CHCHCHC + O → CCHCHC + OH reaction with all species adsorbed on Mo(110) by RPBE//rev-vdW-DF2 => activation energy relative to the separately adsorbed reactants 1.36 eV
conversion of CH* + O* to OH* + C* on the Ru(10-15) slab by optB88-vdW//rev-vdW-DF2 (remark: the same calculation in rev-vdW-DF2 missed its lab check) => activation energy relative to the separately adsorbed reactants 1.19 eV